DFT results

r2SCAN+rVV10 run on a 4-atom Ti cluster on a free monolayer of MoS2, with one top S in 16 missing, unreacted with the surface (remark: this method missed its lab check; rests on an intact structure that is metastable against reacting with the surface; the flat form isn't level) finished: energy of the heaped or upright form less the flat-lying form = 0.98 eV
r2SCAN+rVV10 run on a 4-atom Rh cluster on α-cristobalite SiO2(101) with 4.9 F per nm², unreacted with the surface (remark: this method missed its lab check; rests on an intact structure that is metastable against reacting with the surface; the flat form isn't level) finished: energy of the heaped or upright form less the flat-lying form = -0.47 eV
DFT-PBEsol run on Pt_4 on monolayer h-BN, unreacted on the surface (remark: the same calculation in r2SCAN+rVV10 missed its lab check; a much lower form may have been missed; the flat form may be barely stable, or a saddle) finished: energy of the heaped or upright form less the flat-lying form = -2.29 eV
r2SCAN+rVV10 run on Sn3 cluster on Cu(111), unreacted on the surface (remark: this method missed its lab check) finished: energy of the heaped or upright form less the flat-lying form = 1.39 eV
DFT-PBEsol run on Al_5 on hydroxylated α-Al2O3(0001) (15.3 bridging OH nm⁻²), unreacted on the surface (remark: the same calculation in r2SCAN+rVV10 missed its lab check; may include a change of the surface itself; rests on an intact structure that is metastable against reacting with the surface) finished: energy of the heaped or upright form less the flat-lying form = -1.05 eV
rev-vdW-DF2 run on W_n cluster (n = 5) adsorbed on a 1T-phase HfS2 monolayer, unreacted on the surface (remark: the same calculation in r2SCAN+rVV10 missed its lab check; rests on an intact structure that is metastable against reacting with the surface; the flat form isn't level) finished: energy of the heaped or upright form less the flat-lying form = -2.03 eV
r2SCAN+rVV10 run on Cu5 cluster adsorbed on the bare (100) surface of distorted cubic TaN, unreacted on the surface (remark: this method missed its lab check; the slab's magnetism may be an artefact; a soft, vacancy-free slab, unlike the real crystal; the flat form isn't level) finished: energy of the heaped or upright form less the flat-lying form = 0.01 eV
r2SCAN+rVV10 run on a 4-atom Rh cluster on Pt(111), unreacted with the surface (remark: this method missed its lab check; includes a change of the slab's own moment; the program warned about an electronic state; its magnetic state differs between methods) finished: energy of the heaped or upright form less the flat-lying form = 1.23 eV
DFT-PBEsol run on Sn6 cluster on Mo(110), unreacted on the surface (remark: the same calculation in r2SCAN+rVV10 missed its lab check; a larger cell may hold a lower, longer shape) finished: energy of the heaped or upright form less the flat-lying form = 1.19 eV
DFT-PBEsol run on Mo_2 on O-terminated TiN(111), O filling every site of the next N layer, unreacted on the surface (remark: the same calculation in r2SCAN+rVV10 missed its lab check; an idealized termination) finished: energy of the heaped or upright form less the flat-lying form = 0.61 eV
r2SCAN+rVV10 run on Ir6 cluster adsorbed on monolayer WS2, unreacted on the surface (remark: this method missed its lab check) finished: energy of the heaped or upright form less the flat-lying form = -1.29 eV
HSE06+D3(BJ)//r2SCAN+rVV10 run on a 6-atom Mo cluster on monolayer MoSe2, unreacted with the surface (remark: the same calculation in r2SCAN+rVV10 missed its lab check; rests on an intact structure that is metastable against reacting with the surface) finished: energy of the heaped or upright form less the flat-lying form = -1.33 eV
rev-vdW-DF2 run on Zn5 cluster adsorbed on monolayer WSe2, unreacted on the surface (remark: the same calculation in r2SCAN+rVV10 missed its lab check; a larger cell may hold a lower, longer shape) finished: energy of the heaped or upright form less the flat-lying form = 0.01 eV
RPBE run on Ag4 cluster on W(110), unreacted on the surface (remark: the same calculation in r2SCAN+rVV10 missed its lab check) finished: energy of the heaped or upright form less the flat-lying form = 0.71 eV
r2SCAN+rVV10 run on Co_4 on fully CH3-terminated Si(111) (one CH3 on each top Si atom), unreacted on the surface (remark: this method missed its lab check; may include a change of the surface itself; an atom lies within the surface; rests on an intact structure that is metastable against reacting with the surface; the flat form isn't level) finished: energy of the heaped or upright form less the flat-lying form = -0.06 eV
DFT-PBEsol run on a 4-atom Al cluster on Ru(0001), unreacted with the surface (remark: the same calculation in r2SCAN+rVV10 missed its lab check; a larger cell may hold a lower, longer shape) finished: energy of the heaped or upright form less the flat-lying form = 1.63 eV
rev-vdW-DF2 run on a 2-atom Mo cluster on β-Si3N4(10-10) with 4.5 NH2 and 4.5 NH per nm², unreacted with the surface (remark: the same calculation in r2SCAN+rVV10 missed its lab check; may include a change of the surface itself; the flat form isn't level) finished: energy of the heaped or upright form less the flat-lying form = -0.14 eV
r2SCAN+rVV10 run on W_5 on clean α-MoO3(010), unreacted on the surface (remark: this method missed its lab check; may include a change of the surface itself; an atom lies within the surface; a much lower form may have been missed; rests on an intact structure that is metastable against reacting with the surface) finished: energy of the heaped or upright form less the flat-lying form = -1.98 eV
HSE06+D3(BJ)//r2SCAN+rVV10 run on adsorbed nickel cluster of 4 atoms on clean GaN(10-10), unreacted on the surface (remark: the same calculation in r2SCAN+rVV10 missed its lab check; the program warned about an electronic state) finished: energy of the heaped or upright form less the flat-lying form = 1.44 eV
RPBE run on adsorbed platinum cluster of 6 atoms on clean TaC(100), unreacted on the surface (remark: the same calculation in r2SCAN+rVV10 missed its lab check) finished: energy of the heaped or upright form less the flat-lying form = -0.43 eV
RPBE run on adsorbed rhodium cluster of 5 atoms on clean RuAl(110), unreacted on the surface (remark: the same calculation in r2SCAN+rVV10 missed its lab check; a larger cell may hold a lower, longer shape) finished: energy of the heaped or upright form less the flat-lying form = 1.16 eV
DFT-PBEsol run on a 5-atom Au cluster on bare WC(0001), ending in W, unreacted with the surface (remark: the same calculation in r2SCAN+rVV10 missed its lab check; a larger cell may hold a lower, longer shape) finished: energy of the heaped or upright form less the flat-lying form = 0.75 eV
rev-vdW-DF2 run on cluster of 5 Ru atoms on the clean rutile TiO2(110) surface, unreacted on the surface (remark: the same calculation in r2SCAN+rVV10 missed its lab check; depends on the slab's thickness) finished: energy of the heaped or upright form less the flat-lying form = -1.55 eV
r2SCAN+rVV10 run on a 3-atom Ir cluster on bare TiC(100), unreacted with the surface (remark: this method missed its lab check) finished: energy of the heaped or upright form less the flat-lying form = 1.78 eV